We ran HSE06 on monoclinic SnMo2Se4Te2 [Cm, No. 8] (remark: doubtful: it includes the strain energy of another functional's geometry) and found that its E_form is -0.29 eV per atom.
We ran MS-B86bl on Pt5Co2Sn [I4/mmm] (remark: doubtful: it includes the strain energy of another functional's geometry) and found that its E_form is -0.26 eV per atom.
We ran vdW-DF on rhombohedral In7P2As2Sb3 [R3m, No. 160] (remark: doubtful: it includes the strain energy of another functional's geometry) and found that its E_form is -0.12 eV per atom.
We ran HSE06 on monoclinic Mo4SnSTe9 [Cm, No. 8] (remark: doubtful: it includes the strain energy of another functional's geometry) and found that its E_form is -0.27 eV per atom.
When orthorhombic Hf4Co2NiIr [Pmm2, No. 25] is calculated with r²SCAN, the E_form is -0.53 eV per atom.
When trigonal LaAgSeSO8 [P3m1, No. 156] is calculated with r²SCAN, the E_form is -1.66 eV per atom.
We ran BEEF-vdW on hexagonal IrNi11 [P-62m, No. 189] and found that its E_form is 0.02 eV per atom.
When orthorhombic ZrPtAu7 [Imm2, No. 44] is calculated with SevenNet-0 (machine-learned potential), the E_form is -0.27 eV per atom.